Mo-Pt compound MoPt3 in Pmmn, (011) slab; r²SCAN; work function: 5.39 eV
Ca3Al2Si2 in Immm, (001) surface; r²SCAN; work function: 2.12 eV
Lu3Al in P63/mmc, (10-13) surface; r²SCAN; work function: 3.41 eV
scandium gold oxide Sc3AuO in Imma, (031) slab; r²SCAN; work function: 3.65 eV
Fe-Pd compound Fe3Pd8 in C2/m, (113) slab; r²SCAN; work function: 4.82 eV
Si2Se in Cmcm, (001) slab; r²SCAN; work function: 4.86 eV
Y-Ni-In compound YNiIn2 in Cmcm, (021) slab, treated as non-magnetic; r²SCAN; work function: 3.80 eV
La-In compound La2In in P63/mmc, (10-10) slab; GGA-PBEsol; work function: 3.06 eV
Ta4CN in P-3m1, (01-13) slab; r²SCAN; work function: 4.15 eV
Magnéli phase V4O7, (112) slab; r²SCAN; work function: 4.93 eV
palladium aluminum antimonide Pd5AlSb in P4/mmm, (112) slab; r²SCAN; work function: 4.77 eV
Sc-Al compound Sc3Al in P63/mmc, (10-12) slab; r²SCAN; work function: 3.35 eV